rev-vdW-DF2 predicts that Cs2W3O9(TeO3) (P63, hexagonal) has an elastic stiffness constant C33 of 52.2 GPa, an elastic stiffness constant C44 of 21.7 GPa and an elastic stiffness constant C66 of 49.2 GPa.